With r2SCAN on HSE06 geometries, we obtain for osmium incorporated on the germanium sublattice in tetragonal GeO₂ (charge +1, spin 3/2, about D2h symmetry, nucleus: Ge with 6 O at 1.84 to 1.91 Å, 2.94 Å from the atom with the most spin, mean of 2 alike) (remark: the ground state is unsure) a ⁷³Ge quadrupolar coupling constant of 13.5 MHz and a local spin population from Voronoi analysis of 0.016 electrons.
With a mean-field microkinetic model on optB88-vdW//rev-vdW-DF2 (worse than guessing on published processes), we obtain for thermal ALD of W on W(110) using WOCl₄ and CH₃OH (doses: 10 Pa for 2 s then 100 Pa for 10 s, with 5 s purges) (remark: this model missed its lab check; no growth of W; that may be false, as this functional puts deposition too far uphill) a net W gain per ALD cycle at a substrate temperature of 100 °C of 0.00 atoms/nm², a net W gain per ALD cycle at a substrate temperature of 300 °C of 0.00 atoms/nm² and a net W gain per ALD cycle at a substrate temperature of 400 °C of 0.00 atoms/nm².